DFT results

Within r2SCAN, rhombohedral InScB in R-3m, #166 is found to have a volume per atom of 16 Å3/atom.
Within r2SCAN, triclinic Zn15EuGe16As24P8 in P1, #1 is found to have a formation energy per atom of -0.2 eV atom⁻¹.
Within r2SCAN, trigonal InCa3TlTe4 in P3m1, #156 is found to have a formation energy per atom of -1.4 eV atom⁻¹.
Within HSE06, cubic Cu2Sr3F12 in Ia-3d, #230 is found to have a theoretical band gap of 4.2 eV.
Within r2SCAN+rVV10, GdSc22AlTe12S24 in Pmm2 (remark: the magnetic order is undecided) is found to have a maximum local magnetic moment of 6.96 μB, a saturation magnetisation μ_0M_s of 0.05 T and a FM stabilisation energy against the most favourable competing order of 0.0 meV per magnetic atom.
Within r2SCAN, Cs2ZnTe2 in Ibam is found to have a formation energy per atom of -1.1 eV atom⁻¹.
Within r2SCAN, V_O^× in tetragonal TaCoO4 in I4_1md, #109 (O-rich limit) is found to have a formation energy of 3.2 eV.
cubic InPtZr in F-43m, #216 was studied in r2SCAN, where its volume per atom equals 22 Å3/atom.